With hybrid DFT (HSE06), we obtain for Al on Si's site next to Zn on Si's site in diamond cubic Si in Fd-3m (charge 0, spin 1/2, about Cs symmetry, nucleus: Si with 3 Si at 2.34 to 2.37 Å and 1 Al at 2.41 Å, 4.52 Å from the atom with the most spin, mean of 2 alike) (remark: the cell is far too small for this state; the isotropic part lacks core polarization) an isotropic ²⁹Si hyperfine coupling a of -4.02 MHz and an axial ²⁹Si hyperfine coupling b (A∥ = a + 2b) of -3.49 MHz.
With r2SCAN on HSE06 geometries, we obtain for a F interstitial neighboring a C self-interstitial in 4H-SiC (4H polytype, charge -2, spin 1/2, about Cs symmetry, nucleus: Si with 5 C at 1.90 to 1.93 Å, 1.93 Å from the atom with the most spin) (remark: the isotropic part lacks core polarization) an isotropic ²⁹Si hyperfine coupling a of 50.5 MHz and an axial ²⁹Si hyperfine coupling b (A∥ = a + 2b) of -3.40 MHz.
With PBEsol on HSE06 geometries, we obtain for B on Si's site next to C on N's site in β-Si3N4 in P63/m (charge +1, spin 1/2, on the N site with 3 Si at a mean 1.73 Å, about C1 symmetry, nucleus: Si with 4 N at 1.70 to 1.90 Å, 2.71 Å from the atom with the most spin) (remark: the isotropic part lacks core polarization) an isotropic ²⁹Si hyperfine coupling a of -10.8 MHz and an axial ²⁹Si hyperfine coupling b (A∥ = a + 2b) of -0.59 MHz.